{"compound": "Ca3Mn2O6", "space_group": "I4/mmm", "method": "r2SCAN+U and HSE06", "electronic permittivity": 4.40, "ionic permittivity": 31.7, "refractive index": 2.10, "birefringence": 0.090, "reflectance below the gap": 0.125, "electronic polarisability [Å³ per formula unit]": 16.9}
{"compound": "rhombohedral NaSr₃SbO₆", "space_group": "#167", "method": "r2SCAN", "rms displacement at 298 K (Na, c) [Å]": 0.075, "rms displacement at 298 K (Na, perpendicular to c) [Å]": 0.107, "rms displacement at 298 K (Sr, c) [Å]": 0.077, "rms displacement at 298 K (Sr, perpendicular to c) [Å]": 0.078, "rms displacement at 298 K (Sb, c) [Å]": 0.057, "rms displacement at 298 K (Sb, perpendicular to c) [Å]": 0.057}